Simulation summary

crystal & method & nearest surface N distance from adsorbate Mo [angstrom] & shortest Mo-Mo bond length at the adsorbate/surface interface [angstrom] & nearest surface Mo distance from adsorbate C [angstrom] & nearest surface Mo distance from adsorbate H [angstrom] & largest Mo-C bond length inside the adsorbate [angstrom] & internal Mo-H bond length of the adsorbate [angstrom] \\
\hline
adsorbed Mo(C6H6)2(NH3) on β-phase Mo2N(001) with a mixed Mo–N termination & rev-vdW-DF2 & 1.96 & 2.61 & 2.21 & 2.05 & 2.49 & 2.04 \\